First-principles data

r2SCAN+rVV10 predicts that Cs2BrCl5 in P2_1/m, monoclinic has a net magnetic moment μ of 0.00 Bohr magnetons per atom.

HSE predicts that BaBi4Ti2Sn2O15 in Cmc2_1, orthorhombic has a theoretical minimum direct band gap of 3.58 eV.

r2SCAN+U gives Na5NiO4 in Pbca, orthorhombic (temperature: 300) a r2SCAN+U BTE 4ph share of heat-carrying phonon scattering at room temperature of 5.0 % and a thermal-conductivity-weighted median phonon mean free path Λ_50 at room temperature (Boltzmann transport, r2SCAN with Hubbard U) of 27.8 nm.

r²SCAN gives LaNb3O6 in P6322 an incompressibility of 164 GPa.

r2SCAN+rVV10 predicts that KYCd2Te4 in P-3m1, trigonal has a crystallographic density D_x of 5.12 g/cm3, a signed distance to the hull of all other phases (positive above) of 35 meV per atom and a cohesive energy (E_coh) of 3.30 eV per atom.

r²SCAN gives AgGaGe2P4 in I-4, tetragonal a formation energy of -0.14 eV per atom.

r²SCAN predicts that ZnAlNOF6 in Pnma, orthorhombic has a mean atomic volume of 12.2 Å³ per atom.

r²SCAN predicts that Al2Mo3O12 in Ia-3d, cubic has a theoretical bandgap energy of 4.10 eV.

r²SCAN gives TaNbMo2C2N2 in Pmm2, orthorhombic a shear modulus μ of 246 GPa and a Young's modulus (Y) of 600 GPa.

HSE gives Ba5Nd3F19 in R3m, rhombohedral (remark: 4f levels left out) a theoretical bandgap energy of 8.93 eV.

Boltzmann equation in PET-MAD, on a structure that the potential relaxed and DFT didn't predicts that Na4Tl4Al6Si6O24ClF in P23, cubic (temperature: 300) has a MLIP-BTE fraction of phonon thermal conductivity arising from intermode tunneling at room temperature of 66.05 %, a MLIP-BTE ratio of four-phonon to total scattering for heat-conducting modes at room temperature of 11.0 %, a cutoff MFP giving half of the total lattice thermal conductivity at room temperature by the BTE with a machine-learned force field of 1.1 nm, a MLIP lattice thermal conductivity in the a direction at room temperature from the phonon BTE of 0.98 W m⁻¹ K⁻¹, a κ_L along b at room temperature (BTE, MLIP) of 0.98 W m⁻¹ K⁻¹ and a κ_L along c at room temperature (MLIP-BTE) of 0.98 W m⁻¹ K⁻¹.

r²SCAN predicts that the Y3Ni2B2N3(1 1 0) surface in I4/mmm, tetragonal (NM calculation) has a vacuum work function of 2.87 eV.

r2SCAN+rVV10 gives wurtzite BAs in P63mc (temperature: 300) a κ_L along the highest-κ direction at room temperature (r2SCAN, BTE) of 1160.88 W m⁻¹ K⁻¹, an isotope-pure κ_ph at room temperature, averaged over directions (BTE, r2SCAN) of 1226.07 W m⁻¹ K⁻¹, a four-phonon scattering fraction for heat-carrying modes at room temperature from the Boltzmann transport equation with r2SCAN of 24.2 %, a phonon mean free path at 50% cumulative lattice thermal conductivity at room temperature (BTE, r2SCAN) of 1022.6 nm, a κ_L along a at room temperature (BTE, r2SCAN) of 1160.88 W m⁻¹ K⁻¹ and a lattice thermal conductivity along the b axis at room temperature (BTE, r2SCAN) of 1160.88 W m⁻¹ K⁻¹. As measured, BAs (zincblende, F-43m) has a thermal conductivity of 1160 W/(m K) (single crystal, 298 K, natural boron, highest of many spots, time-domain thermoreflectance).

r2SCAN+rVV10 gives Nd(NO3)(OH)2 in P-1 a formation energy of -1.66 eV per atom.

Eliashberg theory (on r2SCAN's linear response, with PBEsol's spin-orbit correction) predicts that Y2PtIn8 in P4/mmm, tetragonal has a Sommerfeld constant from r2SCAN with any spin-orbit coupling correction included of 13.56 mJ/(mol K²), a superconducting transition temperature from anisotropic Eliashberg theory in r2SCAN, including any correction for spin-orbit coupling of 0.3 K, an electron-phonon coupling parameter λ_el-ph of 0.42, a superconducting T_c within the isotropic approximation to Eliashberg theory of 0.3 K, a clean-limit λ_L (r2SCAN, SOC-corrected where applicable) of 52 nm and a r2SCAN superconducting coherence length in the clean limit, including any spin-orbit correction of 2469 nm.

Boltzmann equation in PET-MAD, on a structure that the potential relaxed and DFT didn't gives MgHf3TiTaCo5Sb6 in P3m1, trigonal (temperature: 300) a MLIP-BTE fraction of phonon thermal conductivity arising from intermode tunneling at room temperature of 3.85 %, a MLIP-BTE ratio of four-phonon to total scattering for heat-conducting modes at room temperature of 4.0 %, a cutoff MFP giving half of the total lattice thermal conductivity at room temperature by the BTE with a machine-learned force field of 40.8 nm, a MLIP lattice thermal conductivity in the a direction at room temperature from the phonon BTE of 6.39 W m⁻¹ K⁻¹, a κ_L along b at room temperature (BTE, MLIP) of 6.39 W m⁻¹ K⁻¹ and a κ_L along c at room temperature (MLIP-BTE) of 1.83 W m⁻¹ K⁻¹.